Pr-doped polar orthorhombic HfO₂ (Pca2₁) with Pr on 18.8% of cation sites and charge-compensating vacancies on 4.69% of O sites, stress-free, one quasi-random Hf26Pr6O61 cell
functional: r²SCAN+rVV10
remark: not checked against measurements; the polar phase is strongly distorted
mean optical permittivity: 4.61

polar Pca2₁ phase of Hf₀.₅Zr₀.₅O₂ with 3.12 cat.% Ga and 3.12 cat.% P, stress-free, one quasi-random Hf15Zr15GaPO64 cell
functional: LDA
remark: not checked against measurements
mean optical permittivity: 5.24

monoclinic (P21/c) Hf₀.₅Zr₀.₅O₂ with Sc on 3.12% of cation sites and F on 1.56% of anion sites, stress-free, one quasi-random Zr16Hf15ScO63F cell
functional: r²SCAN+rVV10
remark: not checked against measurements
mean optical permittivity: 4.70

Ho-doped, O-deficient tetragonal Hf₀.₅Zr₀.₅O₂ (P42/nmc) with Ho on 12.5% of cation sites and compensating vacancies on 3.12% of O sites, stress-free, one quasi-random Hf14Zr14Ho4O62 cell
functional: r²SCAN
remark: not checked against measurements; the tetragonal cell is distorted, and is tetragonal only on average
mean optical permittivity: 4.78

monoclinic (P21/c) HfO2 with Sr on 3.12% of the cation sites and Ta on 6.25% of the cation sites, stress-free, one quasi-random Hf29Ta2SrO64 cell
functional: r²SCAN
remark: not checked against measurements
mean optical permittivity: 4.59

tetragonal (P42/nmc) HfO2 with Ca on 6.25% of the cation sites and W on 6.25% of the cation sites, stress-free, one quasi-random Hf28Ca2W2O64 cell
functional: r²SCAN+rVV10
remark: not checked against measurements; the tetragonal cell is distorted, and is tetragonal only on average
mean optical permittivity: 4.76

tetragonal (P42/nmc) HfO2 with Y on 6.25% of the cation sites, Ce on 3.12% of the cation sites and compensating vacancies on 1.56% of the O sites, stress-free, one quasi-random Hf29Y2CeO63 cell
functional: PBEsol
remark: not checked against measurements; the tetragonal cell is distorted, and is tetragonal only on average
mean optical permittivity: 5.19

ZrO₂:(Al,H) in the polar Pca2₁ phase, 6.25% cation-site Al and 3.12% anion-site H, stress-free, one quasi-random Zr30Al2O62H2 cell
functional: r²SCAN+rVV10
remark: not checked against measurements
mean optical permittivity: 5.00

tetragonal (P42/nmc) HfO2 with Al on 3.12% of the cation sites, Sc on 3.12% of the cation sites and compensating vacancies on 1.56% of the O sites, stress-free, one quasi-random Hf30AlScO63 cell
functional: r²SCAN
remark: not checked against measurements; the tetragonal cell is distorted, and is tetragonal only on average
mean optical permittivity: 4.62

polar Pca2₁ phase of Hf₀.₅Zr₀.₅O₂ with 3.12 cat.% Ca and 6.25 cat.% Ta, stress-free, one quasi-random Zr15Hf14Ta2CaO64 cell
functional: PBEsol
remark: not checked against measurements
mean optical permittivity: 5.36

magnesium and molybdenum co-doped tetragonal-phase ZrO₂ (P42/nmc), at 6.25% and 6.25% of cation sites, respectively, stress-free, one quasi-random Zr28Mg2Mo2O64 cell
functional: HSE06
remark: not checked against measurements; the tetragonal cell is distorted, and is tetragonal only on average; the cell is held, and may deform if free
mean optical permittivity: 4.68